Q: What does DD-RSH-CAM give for Ge on Se's site in MgZn7Se8 (F-43m) (an ordered alloy, on the 16e site with 4 Zn neighbours at a mean 2.47 Å)?
A: The nearest-neighbour distance d$_{NN}$ of Ge (neighbour: Se), charge +4 is 2.54 Å, the magnitude of the Ge displacement from its lattice site for defect charge +4 is 2.00 Å, the nearest-neighbour distance d$_{NN}$ of Ge (neighbour: Zn), charge +2 is 2.45 Å, the magnitude of the Ge displacement from its lattice site for defect charge +2 is 1.15 Å, the nearest-neighbour distance d$_{NN}$ of Ge (neighbour: Zn), charge +1 is 2.68 Å and the magnitude of the Ge displacement from its lattice site for defect charge +1 is 0.01 Å.